Calculated properties

crystal  symmetry  method  ħω_p [eV]  root-mean-square Fermi velocity [×10⁵ m/s]  ρ·λ [×10⁻¹⁶ Ω m²]  minimum plasma frequency [eV]  ħω_p (max) [eV]  ρ × λ (best axis) [×10⁻¹⁶ Ω m²]
monoclinic CrMo5W2  No. 10  r2SCAN  5.19  6.10  12.2  4.97  5.43  11.0
monoclinic Ir2RuSr6O12  No. 12  r2SCAN  1.77  2.57  46.4  0.27  2.50  25.4
monoclinic Ti3ZrHf2N6  No. 12  r2SCAN  6.50  6.69  8.15  6.21  6.68  7.79
tetragonal Ta2Sr2O5N  No. 123  r2SCAN  3.81  6.30  21.3  3.70  3.87  21.1